Calculated properties

H adatom on the Ir(111) surface with an initial I areal density of 2.9 nm⁻², 1.03 nm² cell by RPBE//rev-vdW-DF2 (remark: the same calculation in rev-vdW-DF2 missed its lab check on clean surfaces) -> formation energy (against H2(g)) -0.32 eV, change in adsorption energy from the clean surface (positive if weaker) 0.06 eV
Cl_i point defect near the interface of a-HfO$_2$ on a-InGaZn$_4$O$_7$, 3.2 Å into the amorphous InGaZn4O7 from interface 2, bonded to 3 Hf + 1 In + 1 Zn at charge +3, bonded to 2 Zn at charge -1, Fermi level at the VBM of amorphous InGaZn4O7, against Cl2 molecules by HISS (remark: one site in one model; includes a wider rearrangement of the stack; not converged with the cell's size; its depth differs with its charge; not checked against measurements) -> formation energy (charge +3) -2.31 eV, formation energy (charge +2) -1.42 eV
SiHCl2 adsorbed on Si-terminated tetragonal MoSi2(112) precovered with 3.6 (Cp) per nm², 1.65 nm² cell by RPBE//rev-vdW-DF2 (remark: the same calculation in rev-vdW-DF2 missed its lab check on clean surfaces; the layer rearranges into a higher form than its reference, and a lower one may exist; the search may have missed a lower arrangement of the layer) -> formation energy (against HCl(g), SiH4(g) and H2(g)) -0.25 eV
O interstitial at the SiO$_2$/Si$_{0.75}$Ge$_{0.25}$(001) interface (Si$_{0.75}$Ge$_{0.25}$ strained to Si), 3.7 Å into the amorphous SiO2 from interface 2, bonded to 1 O + 1 Si at charge 0, bonded to 2 Si at charge -2, Fermi level at the VBM of Si0.75Ge0.25, against O2 molecules by HISS (remark: one site in one model; its depth differs with its charge; not checked against measurements) -> formation energy (charge -1) 1.51 eV
H atom in an interstitial position near the boundary between orthorhombic HfO$_2$(100) and amorphous SiO$_2$, 4.0 Å into the orthorhombic HfO2 from interface 2, bonded to 1 O at charge +1, bonded to 3 Hf at charge -2, Fermi level at the VBM of orthorhombic HfO2, against H2 molecules by hybrid DFT (HSE06) (remark: one site in one model; the H stays a proton, with its electrons on the stack's own atoms; not checked against measurements) -> formation energy (charge 0) 2.50 eV
Si/Ti-terminated Ti$_5$Si$_3$(0001) with adsorbed cyclo-CH$_2$CH$_2$CH$_2$CH$_2$CH$_2$CH by optB88-vdW//rev-vdW-DF2 (remark: the same calculation in rev-vdW-DF2 missed its lab check; the program warned about an electronic state) -> formation energy (against CH4(g) and H2(g)) 2.79 eV
Ga_i point defect near the interface of a-Al$_2$O$_3$ on a-InGaZn$_4$O$_7$, 4.7 Å into the amorphous Al2O3 from interface 1, bonded to 5 O at charge +3, bonded to 1 Al + 2 O at charge +1, Fermi level at the VBM of amorphous InGaZn4O7, against α-Ga by DFT (r2SCAN) (remark: one site in one model; not checked against measurements) -> formation energy (charge +1) -0.88 eV
Ni(CH3NC(CH3)NCH2)(Me-amd) adsorbed on Al-terminated NiAl(100), Me-amd: N,N'-dimethylacetamidinate by rev-vdW-DF2 (remark: this method missed its lab check; some starts fell apart, so it may be short-lived) -> formation energy (against Ni(s), CH4(g), NH3(g) and H2(g)) 4.05 eV